1. zinc diarsenide (space group I4122): PBEsol (remark: without LO-TO splitting) highest zone-center phonon frequency 258 cm-1
2. strontium bismuth oxide (Sr3BiO) (space group Pm-3m): LDA (remark: without LO-TO splitting) highest zone-center phonon frequency 272 cm-1
3. LaYO2 (space group R-3m): r2SCAN (remark: without LO-TO splitting) highest zone-center phonon frequency 567 cm-1
4. ZnCd2S2Te (space group Imm2): PBEsol (remark: without LO-TO splitting) highest zone-center phonon frequency 279 cm-1
5. ditantalum silicide (space group P-3m1), biaxial ε∥ = -1%, (10-10) plane: HISS (remark: without LO-TO splitting) highest zone-center phonon frequency 458 cm-1
6. strontium mercury silicide (SrHgSi) (space group P63/mmc): rev-vdW-DF2 (remark: without LO-TO splitting) highest zone-center phonon frequency 254 cm-1
7. W2CrFe (space group Fm-3m), on the lattice of Ta2CrFe: MACE-MPA-0 (machine-learned potential) (remark: without LO-TO splitting) highest zone-center phonon frequency 208 cm-1
8. sodium silver fluoride (NaAgF6) (space group R-3m), at 1.5 GPa: PET-OMat-S (machine-learned potential) (remark: without LO-TO splitting) highest zone-center phonon frequency 596 cm-1